formula; system; functional; remark; harmonic wavenumber [cm-1]
(101)-oriented alpha-cristobalite SiO₂ with 4.9 Q3 Si-OH surface sites per nm²; "band of the skeletal bend at CH bonded to two C and Ir (mixed with the antisymmetric Ir-C stretch of CH bonded to two C and Ir; the lower in wavenumber of 2 such; one mode per cell) at the reacting site after the step O-H* + Ir(EtCp)(cod) → O-Ir(cod)* + EtCpH (cod = 1,5-cyclooctadiene), 1.6 nm² cell"; rev-vdW-DF2; "such values missed their lab check in r2SCAN+rVV10; the product may have lower forms"; 595